| formula | symmetry | case | method | remark | result |
|---|---|---|---|---|---|
| tetragonal AlCuHg2Se4 | I-4, #82 | copper on the aluminum site | HSE06 | further charges may be stable | (-/2-) level relative to the valence band maximum 0.72 eV; (-/2-) level's depth below the conduction band minimum 0.16 eV |
| tetragonal Br6K2Se | P4/mnc, #128 | sulfur-for-bromine substitution, 4e site (0, 0, 0.24) | HSE06 | - | (+/-) level relative to the valence band maximum 0.94 eV; (+/-) level's depth below the conduction band minimum 1.54 eV |
| α-Mg2O7V2 | - | cobalt-for-magnesium substitution, 4e site (0.15, 0.12, 0.46) | r2SCAN with HSE06 band edges | - | (2+/+) level relative to the valence band maximum 0.75 eV; (0/-) level's depth below the conduction band minimum 0.66 eV |
| Ge2SiAs3 | C2/m | As vacancy, site 4i at 0.34 0 0.95 | HSE06 | - | (0/-) level relative to the valence band maximum 0.43 eV; (0/-) level's depth below the conduction band minimum 0.67 eV; (-/2-) level relative to the valence band maximum 0.92 eV; (-/2-) level's depth below the conduction band minimum 0.18 eV |
| Rb5LiO2Te | P4/mmm | Ba on Rb's site, site 4i at 0 0.5 0.26 | r2SCAN+rVV10 with HSE06 band edges | further charges may be stable | (+/0) level relative to the valence band maximum 1.85 eV; (+/0) level's depth below the conduction band minimum 0.10 eV |
| rhombohedral B2K2O6Zr | R-3m, #166 | niobium-for-zirconium substitution | r2SCAN with HSE06 band edges | - | (+/0) level relative to the valence band maximum 3.38 eV; (+/0) level's depth below the conduction band minimum 1.92 eV; (0/-) level's depth below the conduction band minimum 0.56 eV |
| half-Heusler DyPtSb | - | nitrogen-for-antimony substitution | HSE06 | 4f levels left out | (0/-) level relative to the valence band maximum 0.15 eV; (0/-) level's depth below the conduction band minimum 0.62 eV |
| orthorhombic GeS2Tl | Pnma, #62 | bromine-for-sulfur substitution, Wyckoff 4c, x = 0.01, y = 0.25, z = 0.92 | HSE06 | - | (+/-) level relative to the valence band maximum 1.35 eV; (+/-) level's depth below the conduction band minimum 0.76 eV |
| tetragonal As2GaIn | I-42d, #122 | oxygen-for-arsenic substitution | HSE06 | further charges may be stable | (+/-) level relative to the valence band maximum 0.72 eV; (+/-) level's depth below the conduction band minimum 0.14 eV |
| rock-salt PbSe | Fm-3m | Se vacancy | HSE06 | further charges may be stable | (2+/0) level relative to the valence band maximum 0.49 eV; (2+/0) level's depth below the conduction band minimum 0.23 eV |
| cubic AlAs | - | native aluminum interstitial | r2SCAN with HSE06 band edges | - | (3+/+) level relative to the valence band maximum 0.86 eV; (3+/+) level's depth below the conduction band minimum 1.23 eV |
| orthorhombic BeO4Zn3 | Pmn21, #31 | chlorine-for-oxygen substitution, 4b site (0.22, 0.68, 0.6) | r2SCAN with HSE06 band edges | further charges may be stable | (+/0) level relative to the valence band maximum 3.43 eV |
| scheelite-type ScVO4 | I41/a | Fe on Sc's site | HSE06 | further charges may be stable | (3+/0) level relative to the valence band maximum 0.51 eV; (3+/0) level's depth below the conduction band minimum 3.46 eV |
| BiRhS | P213 | Bi vacancy | HSE06 | - | (2+/+) level relative to the valence band maximum 0.03 eV; (2+/+) level's depth below the conduction band minimum 0.91 eV; (+/0) level relative to the valence band maximum 0.34 eV; (+/0) level's depth below the conduction band minimum 0.60 eV |
| cubic antiperovskite BiNSr3 | - | oxygen-for-bismuth substitution | HSE06 | - | (+/0) level relative to the valence band maximum 0.52 eV; (+/0) level's depth below the conduction band minimum 0.40 eV |
| monoclinic AlGeS3Tl | P21/m, #11 | manganese-for-germanium substitution | DD-RSH-CAM | - | (0/2-) level relative to the valence band maximum 1.02 eV; (0/2-) level's depth below the conduction band minimum 0.19 eV |